Simulation summary

## C8H8F6N2O4S2 (Cc)
r2SCAN+rVV10 shifted to the HSE06 gap results
direct optical absorption onset E_onset at 1 μm⁻¹: 5.80 eV
calculated absorption onset energy minus bandgap: 0.00 eV
direct optical absorption onset E_onset at 10 μm⁻¹: 5.97 eV
absorption coefficient at 589 nm from direct transitions: 0.00 per μm
ideal solar cell efficiency for a 0.5 μm thick absorber with direct absorption only: 0.0 %